{"formula": "K3 O1 Rb3 Te2", "sg": "Fmm2", "xc": "r2SCAN", "softest optical mode frequency at q = 0 (negative if unstable) [cm⁻¹]": 27.97, "average ε_∞": 3.830, "long-wavelength index of refraction (isotropic average)": 1.957}